Simulation summary

1. Zr2Al4C5 (R-3m, #166), cadmium-on-aluminum substitution (CdAl) (site 2 of 2), 25% Cd: DFT-r2SCAN lattice parameter a 3.385 Å, lattice parameter c 42.59 Å, average distance from the dopant site to its 4 nearest neighbors 2.353 Å, lattice volume change on a per-atom basis 6.612 %
2. WMoSi4 (C2/m): DFT-PBEsol lattice parameter a 8.457 Å, unit cell dimension b 3.201 Å, lattice parameter c 6.401 Å, ρ 8.120 g/cm^3, mean nearest-neighbor separation 2.594 Å, conventional unit-cell parameter β 112.2 degrees
3. Al4AsPS3 (P-6m2, #187): r2SCAN+D3(BJ) (remark: doubtful: it includes the strain energy of another functional's geometry) E_f -0.59 eV per atom
4. ordered Hf0.25Zr0.5Ti0.25N (P4/mmm, #123), tungsten-on-zirconium substitution (WZr), 25% W: RPBE DOS near EF (about ±0.4 eV) 0.369 states/eV per atom